First-principles data

When orthorhombic Sc5Ge4 (Cmce) is calculated with r2SCAN, the density is 4.76 g/cm³, the energy above competing phases is -7 meV/atom, the cohesive energy is 4.89 eV/atom and the states at Fermi level is 0.36 per eV per atom.

We ran r2SCAN on hexagonal Y2Zn2Te (P-6m2) and found that its density is 5.94 g/cm³, its energy above competing phases is 0 meV/atom, its cohesive energy is 3.59 eV/atom and its states at Fermi level is 0.58 per eV per atom.

When ZnScGaO4 (C2/m) is calculated with r2SCAN+rVV10, the density is 5.17 g/cm³, the energy above competing phases is 28 meV/atom and the cohesive energy is 5.55 eV/atom.

We ran r2SCAN on trigonal ZrCu6Si2 (P-3m1) and found that its density is 7.46 g/cm³, its energy above competing phases is 40 meV/atom, its cohesive energy is 4.53 eV/atom and its states at Fermi level is 0.34 per eV per atom.

When monoclinic Bi3InS6 (P2_1/m) is calculated with r2SCAN+rVV10, the density is 6.12 g/cm³, the energy above competing phases is 21 meV/atom and the cohesive energy is 3.39 eV/atom.

We ran r2SCAN on orthorhombic W2Ir3B5 (Imm2) and found that its density is 15.59 g/cm³, its energy above competing phases is -42 meV/atom, its cohesive energy is 7.20 eV/atom and its states at Fermi level is 0.27 per eV per atom.

We ran r2SCAN+rVV10 on orthorhombic Ag2CdGeS4 (Pmn2_1) and found that its density is 4.86 g/cm³, its energy above competing phases is -9 meV/atom and its cohesive energy is 3.43 eV/atom. Experiment gives it a density of 4.8334 g/cm³ (orthorhombic, Pmn2_1, X-ray density).

When CaY2Te4 (P2/m) is calculated with r2SCAN, the density is 4.95 g/cm³, the energy above competing phases is 11 meV/atom and the cohesive energy is 4.52 eV/atom.

When rhombohedral Pb3FeSn12Te16 (R3m) is calculated with r2SCAN+rVV10, the density is 6.81 g/cm³, the energy above competing phases is 29 meV/atom, the cohesive energy is 3.28 eV/atom and the states at Fermi level is 0.00 per eV per atom.

When orthorhombic Bi2GeO5 (Cmc2_1) is calculated with r2SCAN+D4, the density is 8.20 g/cm³ and the energy above competing phases is 3 meV/atom.

We ran PBE0 on monoclinic Ca3HgTi8F40 (Cm) and found that its density is 2.95 g/cm³ and its energy above competing phases is 23 meV/atom.

When monoclinic PdV2Se6 (C2/m) is calculated with r2SCAN+rVV10, the density is 6.21 g/cm³, the energy above competing phases is 51 meV/atom, the cohesive energy is 4.02 eV/atom and the states at Fermi level is 0.25 per eV per atom.

We ran r2SCAN on rhombohedral Y6WO12 (R-3) and found that its density is 5.89 g/cm³, its energy above competing phases is -9 meV/atom and its cohesive energy is 7.14 eV/atom. Experiment gives Y6WO12 (Fm-3m) a density of 6000 kg/m³.

When orthorhombic SrCa2Pt (Cmcm) is calculated with r2SCAN+rVV10, the density is 4.66 g/cm³, the energy above competing phases is 28 meV/atom, the cohesive energy is 3.70 eV/atom and the states at Fermi level is 0.41 per eV per atom.

When Mg6AuIn3 (P4/mmm) is calculated with r2SCAN, the density is 5.23 g/cm³, the energy above competing phases is 56 meV/atom, the cohesive energy is 2.29 eV/atom and the states at Fermi level is 0.39 per eV per atom.

When Cu2MgTe2 (P-3m1) (no spin) is calculated with r2SCAN+rVV10, the density is 6.28 g/cm³ and the cohesive energy is 3.37 eV/atom.